Simulation summary

(2-1-12) Ba1 Ge1 O6 Te1 surface (P312)
functional: r²SCAN+rVV10
specific surface energy: 1.0 J/m^2

(1 0 0) Al1 C1 N1 Si1 surface (Pmn21)
functional: r²SCAN+rVV10
specific surface energy: 2.8 J/m^2

(3 3 1) Be4 Se1 Te3 surface (P-43m)
functional: r²SCAN+rVV10
remark: may be polar
specific surface energy: 0.8 J/m^2

VMn2Ge3 (Cmmm), (041) surface
functional: r2SCAN
specific surface energy: 1.4 J/m^2

TmAgTe2 (P-3m1), (0001) surface
functional: r²SCAN+rVV10
specific surface energy: 0.6 J/m^2

(1 1 1) Ag2 O3 Te1 surface (P21/c)
functional: r2SCAN
specific surface energy: 0.4 J/m^2

CaTi(BO3)2 (R-3), (10-14) surface
functional: r2SCAN
specific surface energy: 0.8 J/m^2

Sr2GeTe2S2 (P21/m), (10-1) surface
functional: r²SCAN+rVV10
specific surface energy: 0.3 J/m^2

InZr2Te4 (P2/m), (001) surface
functional: PBEsol
specific surface energy: 0.1 J/m^2

ZnIn2SnO6 (R3), (0001) surface
functional: r2SCAN
remark: may be polar
specific surface energy: 1.2 J/m^2

(1 1 4) Os1 Ru2 V5 surface (I4/mmm)
functional: r²SCAN+rVV10
specific surface energy: 3.4 J/m^2

α-Ti (P63/mmc), (0001) surface
functional: r2SCAN
specific surface energy: 2.2 J/m^2
experimental value: Ti (P63/mmc): mean surface energy 1.7 J/m²

Y2Fe12Co5 (R-3m), (11-20) surface
functional: r2SCAN
specific surface energy: 2.1 J/m^2

(0 0 1) Ca1 Gd1 Sb1 surface (I4/mmm)
functional: r2SCAN
specific surface energy: 0.5 J/m^2

(1 1 2) Cu1 Si2 Ti2 surface (C2/m)
functional: r2SCAN
specific surface energy: 1.9 J/m^2

(20-21) Cl1 H1 O1 Zn1 surface (P63mc)
functional: r²SCAN+rVV10
specific surface energy: 0.4 J/m^2

Ca2CuO2Cl (R-3m), (10-14) surface
functional: r²SCAN+rVV10
specific surface energy: 0.8 J/m^2

(0 1 1) O15 Sr3 Ta4 Ti1 surface (Pc)
functional: r2SCAN
remark: may be polar
specific surface energy: 1.2 J/m^2

(1 0 -1) Sb1 Se3 Te1 surface (P-1)
functional: r²SCAN+rVV10
specific surface energy: 0.1 J/m^2

Mg4CuIn (I422), (332) surface
functional: r2SCAN
specific surface energy: 0.7 J/m^2

(1 7 0) B3 Nb1 V1 surface (Cmcm)
functional: r2SCAN
specific surface energy: 2.8 J/m^2

(21-31) Chevrel-phase Mo3Se4 surface
functional: r2SCAN
specific surface energy: 0.4 J/m^2

(1 0 3) Co1 Ga1 Mn1 surface (I4mm)
functional: r2SCAN
specific surface energy: 1.8 J/m^2

(1 0 0) In1 Ni4 Sc1 surface (F-43m), NM calculation
functional: r2SCAN
specific surface energy: 1.9 J/m^2